Computed values

antiperovskite Ba3SnO (space group Pm-3m) by LAK (remark: doubtful: it includes the strain energy of another functional's geometry) → formation energy per atom -1.55 eV/atom
tetragonal Ti<sub>2</sub>Fe<sub>2</sub>Ir<sub>2</sub>AlGa (space group P-4m2), 1/1 superlattice by rMS-RPBEl (remark: doubtful) → conduction-band effective mass 0.60 m_0